Simulation summary

Compound, Theory, Remark, Result
MgO(100) [Fm3̄m] on top of ScNiSb(110) [F4̄3m], r2SCAN+rVV10, -, work of separation (WoS) 0.822 J/m^2; minimum distance across the interface d_min 2.25 angstrom; interface dipole barrier -1.85 eV
Os(0001) on NbN(110), r2SCAN+rVV10, -, interfacial cleavage energy 4.48 J/m^2; work of adhesion W_ad (at most 2γ_metal) 4.48 J/m^2; Young contact angle θ_Y 76.7 °; separation between the metal and substrate slabs 2.13 angstrom
HfN(100) [Fm3̄m] on top of AlInP₂(112) [P4̄m2] [zincblende (110)], r2SCAN+rVV10, this method failed a lab check: work of separation, work of separation (WoS) 1.65 J/m^2
4H SiC(112̄0) on top of AlN(112̄0) [P6₃mc], r2SCAN+rVV10, -, work of separation (WoS) 4.67 J/m^2; minimum distance across the interface d_min 1.82 angstrom; interface dipole barrier 1.71 eV
CaWO₄(101) [I4₁/a] on top of LaNbO₄(110) [C2/c], r2SCAN+rVV10, -, work of separation (WoS) 1.37 J/m^2; minimum distance across the interface d_min 2.29 angstrom; interface dipole barrier 0.130 eV
PbS(111) [Fm3̄m] on top of Rb₂PtCl₆(111) [Fm3̄m], r2SCAN+rVV10, -, work of separation (WoS) 0.238 J/m^2; minimum distance across the interface d_min 3.29 angstrom; interface dipole barrier -1.03 eV
F-43m GaAs(100) on P-421m BaTe3(001), r2SCAN+rVV10, -, work of separation (WoS) 1.57 J/m^2; minimum distance across the interface d_min 2.58 angstrom; interface dipole barrier 0.358 eV
ZrSiO₄(100) [I4₁/amd] on top of Ca₂SnO₄(010) [Pbam], r2SCAN+rVV10, -, work of separation (WoS) 2.37 J/m^2; minimum distance across the interface d_min 2.13 angstrom; interface dipole barrier 2.68 eV